Crystal & Symmetry & Case & Functional & Remark & Migration barrier for diffusion along [001] (without zero-point energy) [eV] & Migration barrier for diffusion along [001] (with zero-point energy from r2SCAN) [eV] \\
\hline
Mo2C & Pbcn, orthorhombic & diffusion of interstitial S, in its equilibrium configuration S kicks out a host C atom and occupies its site & r²SCAN+rVV10 on rescaled r²SCAN geometries & not checked against measurements; the lowest interstitial has a host atom off its site, which may take a high barrier to reach; in the undisturbed crystal it would dissolve less, bind to vacancies more strongly and perhaps move faster; reaching this path from the most stable site may cost more & 1.18 & 1.16 \\
Ti5Si3 & P63/mcm & Br migration by the interstitial mechanism & RPBE on rescaled r²SCAN geometries & not checked against measurements & 2.52 & 2.51 \\